DFT results

Al3Y (P63/mmc), randomly placed Al vacancies, 6.2 per 100 lattice sites, or 8% of the Al sites | PBEsol | density ρ: 3.58 g/cc | relative volume difference from the pristine crystal with the same number of sites (uncertain by 0.5 percentage points or more): -1.3 %